First-principles data

According to ωB97M-V//ωB97X-D3(BJ), the gas-phase ion-pair formation e⁻ + PH2Et → PHEt⁺ (rearranged) + H⁻ + e⁻ (remark: not checked against measurements) has a thermochemical threshold at 0 K of 10.52 eV. At the HSE06 on r2SCAN geometries level, an O atom (bonded to 1 In, 1 Ga and 2 Zn; 2.98 Å from the defect) at interstitial H (charge +1; as a hydroxyl; nearest metals Ga at 2.4 Å, Zn at 2.5 Å, Zn at 2.7 Å, Zn at 2.8 Å and Ga at 2.9 Å) in amorphous InGaZnO4 (remark: such values missed their lab check; a learned potential made the glass; includes a lasting rearrangement of the glass) shows a ¹⁷O quadrupole coupling constant (C_Q) of -2.85 MHz. At the ωB97M-V/C-PCM//B3LYP-D4 level, the aqueous cleavage of the Si-N bond of Si(OH)3-NH2 (a cluster model of silicon nitride) by acetic acid (with 3 extra explicit water molecules and 1 M etchant, via an associative route) (remark: this method missed its lab check; ωB97M-V's Si-N barriers are far below those from measured etch rates) shows a Δ‡G at 25 °C (greatest increase from the reactants or any preceding local minimum) of 19.5 kJ/mol and a log10(k_Eyring/s⁻¹) per bond at 25 °C with 1 mol/L etchant of 9.4. According to r²SCAN, a Zn atom (bonded to 4 O at 1.92 to 2.02 Å) in amorphous 1:1:2 indium-gallium-zinc oxide (quenched structure 4, no defects) (remark: such values missed their lab check; a learned potential made the glass) has a C_Q (e²qQ/h) of ⁶⁷Zn of 22.5 MHz and an electric field gradient asymmetry parameter of 0.33. At the optB88-vdW//rev-vdW-DF2 level, adsorbed NH2NH on Ru(10-15) (remark: the same calculation in rev-vdW-DF2 missed its lab check) shows an E_f (vs. NH3(g), H2(g)) of -0.03 eV. According to LC-ωPBE-D3(BJ)/SMD//B3LYP-D4 with no outer waters, the aqueous half-reaction [RuO(OH)4] + H2O + 2 H⁺ + 2 e⁻ ⇌ [Ru(OH)4(H2O)2] (remark: the same calculation in ωB97M-V/SMD missed its lab check; the method's mean absolute error on like measurements is 0.44 V) has an E°_red (vs. SHE) of 1.12 V. According to HSE06, a vacancy of As in free-standing monolayer arsenene (buckled honeycomb) has a favoured charge state q for E_F in the middle of the gap of 0.00 e, a maximum stable charge state of 1 e and a lower end of the range of stable charges of -1 e. At the PBEsol ΔSCF on r2SCAN+rVV10 geometries level, an F atom (in FXe; bonded to Xe) of reacted XeF2 (split into FXe (on O) and F (on Si)) on amorphous SiO2 with 4.1 OH per nm² (coverage 0.69 per nm²) (remark: not checked against measurements; one small patch, and a learned potential made the glass; the surface is metastable, as it has a lower form; other products may be lower; less sure, as electrons probably drifted into a level that the hole pulls down) shows a F 1s binding energy minus that of F bonded to Xe in gaseous XeF2 of -1.37 eV.